Relaxed structures from a DFT study of the aqueous oxidation of the Ge-Ge bond of Ge(GeH3)(OH)2-GeH3 (a cluster model of germanium) by peracetic acid; 3 further explicit waters, multistep oxidation

They can include metastable forms and fragments. Learned potentials proposed many of the starting structures.

The reactants' complex (2 C, 3 Ge, 18 H and 8 O atoms, singlet), relaxed in B3LYP-D4 in a continuum of water:
31
pbc="F F F"
O -1.618 0.007 -0.236
Ge -0.786 0.836 1.171
O 0.905 1.197 0.533
Ge -0.426 -0.735 3.01
Ge -2.003 2.94 1.423
O 1.941 -0.669 -0.9
O 2.019 -1.811 -0.046
C 0.918 -2.598 -0.081
C 1.114 -3.812 0.772
O -0.076 -2.331 -0.725
O 0.739 -0.553 -3.454
O -1.071 1.392 -2.578
O 0.621 3.142 -1.353
H -1.167 -0.835 -0.449
H 0.874 1.964 -0.099
H 0.967 -1.373 2.873
H -1.509 -1.826 2.96
H -0.52 0.024 4.346
H -2.411 3.457 0.032
H -1.089 3.966 2.114
H -3.26 2.708 2.28
H 1.533 0.058 -0.296
H 1.081 -4.697 0.117
H 0.273 -3.875 1.477
H 2.065 -3.788 1.316
H 1.459 -0.225 -4.013
H 1.155 -0.715 -2.58
H -1.358 0.926 -1.756
H -0.443 0.754 -2.988
H 0.103 3.887 -1.013
H -0.029 2.585 -1.858

The products' complex (2 C, 3 Ge, 18 H and 8 O atoms, singlet), relaxed in B3LYP-D4 in a continuum of water:
31
pbc="F F F"
O 1.803 0.17 2.154
Ge 0.208 -0.587 1.881
O -0.932 0.798 1.651
Ge -0.357 -2.113 3.697
Ge -0.383 -2.968 -0.328
O -2.789 0.057 -0.197
O -1.034 0.58 -2.27
C 0.173 0.756 -2.423
C 0.749 1.687 -3.449
O 1.086 0.153 -1.684
O 2.462 1.937 0.143
O -0.031 3.061 0.412
O 0.274 -1.353 0.237
H 2.063 0.807 1.438
H -1.681 0.531 1.054
H 0.796 -3.112 3.864
H -0.548 -1.271 4.966
H -1.657 -2.833 3.313
H -1.901 -2.96 -0.092
H -0.01 -2.998 -1.814
H 0.323 -4.052 0.498
H -2.15 0.138 -0.941
H 1.568 1.195 -3.993
H -0.028 2.026 -4.144
H 1.177 2.557 -2.924
H 1.621 2.453 0.205
H 2.295 1.344 -0.612
H -0.385 2.25 0.86
H -0.466 3.075 -0.454
H -2.937 -0.897 -0.103
H 0.688 -0.431 -0.945

An intermediate (2 C, 3 Ge, 18 H and 8 O atoms, singlet), relaxed in B3LYP-D4 in a continuum of water:
31
pbc="F F F"
O -0.992 -0.022 -0.201
Ge 0.789 0.339 0.159
O -0.066 0.465 2.416
Ge 1.99 -1.655 0.92
Ge 1.29 2.726 0.386
O 1.309 0.327 -1.733
O 1.616 -0.984 -2.247
C 0.562 -1.638 -2.769
C 0.985 -2.947 -3.364
O -0.578 -1.212 -2.734
O -1.836 -1.645 1.836
O -1.675 2.667 2.596
O -2.745 2.016 0.174
H -1.042 -0.358 -1.121
H -0.692 -0.289 2.483
H 3.412 -1.633 0.333
H 2.06 -1.676 2.455
H 1.237 -2.898 0.414
H 2.519 3.052 -0.48
H 0.078 3.54 -0.096
H 1.589 3.042 1.859
H -2.104 1.285 -0.024
H 2.07 -3.093 -3.314
H 0.473 -3.752 -2.815
H 0.646 -2.978 -4.41
H -2.766 -1.484 2.052
H -1.676 -1.151 0.996
H -0.631 1.273 2.531
H -1.133 3.465 2.505
H -2.098 2.541 1.708
H -2.591 2.679 -0.515
